{"compound": "the aqueous reaction H2O + [Ga(OH)3(NH2)]⁻ → NH3 + [Ga(OH)4]⁻", "system": "undissociated molecules at 1 mol/L in pure water, no explicit solvent", "method": "ωB97M-V/SMD//B3LYP-D4", "remark": "checked against only a few measurements", "free-energy change ΔG from reactants to products at 25 °C [kJ mol⁻¹]": -49.8, "ΔrE (electronic) [kJ mol⁻¹]": -41.8}